First-principles data

| Compound | Case | Theory | Remark | Result |
|---|---|---|---|---|
| α-cristobalite SiO2(101) at 4.9 OCH3/nm² | etch step (*O)3Si(OCH3) + HF(g) → (*O)3SiF + CH3OH(g) (HF replacing OCH3), 1.63 nm² cell | r2SCAN+rVV10 | - | vibrational zero-point correction to ΔE‡ with respect to the pre-reaction adsorption complex -0.03 eV; ΔZPE (separated reactants → TS) 0.06 eV; ZPE correction to E_ads (before reaction) 0.09 eV; zero-point energy correction to the reaction energy from separated reactants to separated products 0.05 eV |
| LiF surface with (100) orientation | ligand transfer F* + SiHCl(CH3)2 → Cl* + SiHF(CH3)2, which hands Cl to a top Li atom (originally bonded to 5 F), 1.18 nm² cell | r2SCAN+rVV10 | the saddle covers only part of the step | change in zero-point energy from the adsorbed state to the transition state 0.00 eV; ΔZPE of the transition state relative to the separated reactants 0.00 eV |
| clean AlAs(001) in its c(4×4)-β reconstruction | reaction SiH4(g) → SiH3* + H* (dissociative adsorption) at the two atoms of one dimer (bare As and bare As), the dimer is the middle one of its block, 1.28 nm² cell | r2SCAN+rVV10 | - | ΔZPE‡ relative to the adsorbed pre-reaction complex -0.07 eV; ΔZPE (separated reactants → transition state) -0.05 eV; ZPE correction to E_ads (before reaction) 0.03 eV |
| bare Ge(100), with buckled dimers (p(2×2)) | reaction Ta(NMe2)5 → Ta(NMe2)4* + NMe2* (dissociative adsorption), 1.28 nm² cell | r2SCAN+rVV10 | - | ΔE_ZPE of the intrinsic activation barrier (adsorbed state → TS) -0.03 eV; ZPE(TS) − ZPE(separated reactants) -0.03 eV; ΔZPE_ads before reaction 0.00 eV; zero-point energy correction to the reaction energy from the separated reactants to the product 0.02 eV |
| bare m-WO3(001) | reaction H2S → SH* + H* (dissociative adsorption), 1.08 nm² cell | r2SCAN+rVV10 | - | ΔE_ZPE of the intrinsic activation barrier (adsorbed state → TS) -0.04 eV; ZPE(TS) − ZPE(separated reactants) 0.05 eV; ΔZPE_ads before reaction 0.09 eV; zero-point energy correction to the reaction energy from the separated reactants to the product 0.12 eV |
| hydroxylated α-Al2O3 (0001) with a bridging OH density of 15.3 nm⁻² | reaction O-H* + (O)2InMe* → (O)3In* + CH4 (later ligand exchange; following O-H* + InMe3 → O-InMe2* + CH4 and then O-H* + O-InMe2* → (O)2InMe* + CH4; the grafted In is bonded to two O and one OH of the surface), 1.37 nm² cell | r2SCAN+rVV10 | - | zero-point correction to the activation barrier (from the start of the path) -0.14 eV; zero-point contribution to the reaction energy, products at infinite separation -0.05 eV |
| unpassivated Pt(111) surface | reaction OMe* → H2C=O* + H* (ligand's decomposition on a metal; following MeOH → OMe* + H), 1.07 nm² cell | r2SCAN+rVV10 | its electronic state is in doubt | ZPVE correction to the activation barrier -0.18 eV; zero-point energy correction to the reaction energy -0.17 eV |
| hydroxylated β-Ga2O3(010), with 5.8 terminal OH and 5.8 bridging OH per nm² | reaction O-H* + Ga(NEt2)3 → O-Ga(NEt2)2* + HNEt2 (first ligand exchange), 1.37 nm² cell | r2SCAN+rVV10 | - | ΔE_ZPE of the intrinsic activation barrier (adsorbed state → TS) -0.07 eV; ZPE(TS) − ZPE(separated reactants) -0.08 eV; ΔZPE_ads before reaction 0.00 eV |
| NH2/NH-terminated β-Si3N4(0001) (6.0 and 6.0 nm⁻², respectively) | reaction N-H* + SiMe2(OMe)2 → N-SiMe2(OMe)* + MeOH (first ligand exchange), 1.50 nm² cell | r2SCAN+rVV10 | - | ΔZPE‡ relative to the adsorbed pre-reaction complex -0.07 eV; ΔZPE (separated reactants → transition state) -0.05 eV; ZPE correction to E_ads (before reaction) 0.02 eV; zero-point energy correction to the reaction energy (separated reactants to separated products) -0.02 eV |
| unpassivated W(110) surface | reaction NH3 → NH2* + H* (dissociative adsorption), 1.13 nm² cell | r2SCAN+rVV10 | - | ΔE_ZPE of the intrinsic activation barrier (adsorbed state → TS) -0.19 eV; ZPE(TS) − ZPE(separated reactants) -0.08 eV; ΔZPE_ads before reaction 0.11 eV; zero-point energy correction to the reaction energy from the separated reactants to the product -0.03 eV |
| unpassivated Pd(111) surface | reaction TiCl4 → TiCl3* + Cl* (dissociative adsorption), 1.05 nm² cell | r2SCAN+rVV10 | r2SCAN+rVV10's magnetism here may be an artefact | ΔE_ZPE of the intrinsic activation barrier (adsorbed state → TS) -0.01 eV; ZPE(TS) − ZPE(separated reactants) -0.02 eV; ΔZPE_ads before reaction 0.00 eV; zero-point energy correction to the reaction energy from the separated reactants to the product -0.01 eV |
| unpassivated Ta(110) surface | reaction C5H5* + H* → CpH (ligand's removal by adsorbed hydrogen; following CpH → C5H5* + H*), 1.23 nm² cell | r2SCAN+rVV10 | - | ZPVE correction to the activation barrier -0.02 eV; ΔE_ZPE of the reaction, with the products at infinite separation 0.14 eV |
| Si(110) with all other surface sites terminated by H | reaction AsH2* + H* → AsH* + H2(g) (elimination from an adsorbed fragment; the group's H leaves with the other site's H) at two bonded surface atoms (Ge-AsH2 and Ge-H), 1.25 nm² cell | r2SCAN+rVV10 | - | ZPVE correction to the barrier -0.10 eV |